compound, symmetry, case, functional, volume [A^3/atom]
Ta-Pd-Al compound TaPd2Al, #65, -, GGA-PBEsol, 15
Pt-Cu-Zn compound Pt2CuZn5, #139, -, vdW-DF-cx, 14
Cu2HgZrSe2Te2, Fmm2, +1% biaxial strain in the (100) plane, r²SCAN+D3(BJ), 27
Ca2Zn3Se5 (calcium zinc selenide), #160, -, MACE-MPA-0 (machine-learned potential), 28